Computed values

At the vdW-DF2 level, the (11-20) surface of CsRhSe2 (P-3m1) (9.7 Å film) shows an electron affinity of 3.2 eV.

At the PET-OMAD-S (machine-learned potential) level, the neutral point defect Se_Sn in monoclinic SnIn2YSe4 (P2/m, #10) (32-atom cell, from the pure elements) (remark: doubtful: the cell's symmetry or starting geometry may have kept it from a lower structure) shows a defect formation energy of 1.5 eV.

According to DD-PBE0, the neutral point defect Cd_Sn in monoclinic Cd2SnO4 (cadmium orthostannate) (C2/m, #12) (28-atom cell) (remark: doubtful: the moment doesn't fit the electron count, so bands are partly filled on this k-mesh) has a calculated widest gap near the Fermi level of 1.181 eV, a calculated gap between filled and empty levels of 0.000 eV, a net spin moment of the cell of 1 μB and a largest spin moment on one atom of 0.154 μB.

At the DFT-HSE06 level, a neutral N vacancy (next to 2 Hf, 2 Ti and 2 Zr) in Hf3ZrTi2N6 (P1) (36-atom cell) shows a density of states within about 0.4 eV of the Fermi level of 0.312 states/eV per atom.

At the DFT-r2SCAN level, orthorhombic Al4Cu3PtLa2 (C222, #21) shows a lattice constant a of 6.026 Å, a lattice constant b of 6.064 Å and a lattice constant c of 10.33 Å.

According to DFT-r2SCAN, monoclinic Al2GaInN3P (Cm, #8) has a volume of 14 Å³/atom.

At the MACE-MPA-0 (machine-learned potential) level, Ge substituting for Al (site 3 of 3) in Ba2Ag3Al4Sn (C222) (1 in 12) shows a substitution energy of -0.2 eV.

According to DFT-PBEsol, Sn substituting for Mg in Heusler MgNi2In (Fm-3m) (1 in 8) has a density of states within about 0.4 eV of the Fermi level of 0.574 states/eV per atom.

According to r2SCAN+D3(BJ)-ATM, an orthorhombic V2TiSi6(001) slab (C222, #21) (6.4 Å film) has a net moment of 0.3 μB/atom.

According to DFT-HSE06, tetragonal AlGa4Rh (I4/mcm, #140) has a density of states within about 0.4 eV of the Fermi level of 0.306 states/eV per atom.

According to DFT-r2SCAN, the point defect Pt_Ag in monoclinic CrAgSrSe3 (P21/m, #11) (1 in 4) has a net spin moment of the cell of 11 μB and a largest spin moment on one atom of 3.086 μB.

At the mTASK level, monoclinic PtRb4As2 (C2/m, #12) shows a density of states within about 0.4 eV of the Fermi level of 0.772 states/eV per atom.